According to optB88-vdW, ordered W0.5Mo0.5Te2 (P-6m2) has an elastic constant C33 of 41.52 GPa, an elastic constant C44 of 13.31 GPa and a ν (Hill average) of 0.225.
At the PBE level, ordered Sc0.5Al0.5N (R-3m) (-1% biaxial strain in the (11-20) plane) shows a lattice parameter c of 14.68 Å, a mass density of 4.213 g/cm3, a mean nearest-neighbor separation of 2.104 Å, a shortest N–X distance (X in the first shell) of 2.073 Å, a distance from nitrogen to the furthest atom in its first coordination sphere of 2.204 Å and a strain perpendicular to the (11-20) plane of 0.480 %.
According to SevenNet-0+D3(BJ) (machine-learned potential), TiSiO4 (F222) has a lowest Γ-point phonon frequency excluding acoustic modes (imaginary reported as negative) of 15.94 cm-1.
At the r²SCAN level, HfTa2MoC4 (R3m) (+3% uniaxial strain along [1-100]) shows a N(E) within ~0.2 eV of E_F of 0.325 states/eV per atom, an E(ε) − E(0) of 14.78 meV/atom and a stress along the uniaxial loading direction (positive for tension) of 13.96 GPa.
At the PET-OMat-S (machine-learned potential) level, Cu2NCl (P3m1) shows a ΔE_f of 0.20 eV atom⁻¹.
According to PBEsol, ordered Ta0.5Nb0.5P (Cm) has a lattice constant a of 11.78 Å, a lattice constant b of 3.311 Å, a lattice parameter c of 9.961 Å, a mass density of 8.980 g/cm3, a mean nearest-neighbor separation of 2.515 Å and an interaxial angle β in the conventional cell of 106.4 degrees.
At the r²SCAN+rVV10 level, ReSSe (P-6m2) (remark: doubtful: it includes the strain energy of another functional's geometry) shows a ΔE_f of -0.24 eV atom⁻¹.
At the PBEsol level, a two-dimensional (2D) nanosheet of GeSb2SeTe3 (+1.5% biaxial strain in its plane) shows an E(ε) − E(0) of 3.401 meV/atom and an average in-plane stress σ_2D (+ tensile, − compressive) of 1.691 N/m.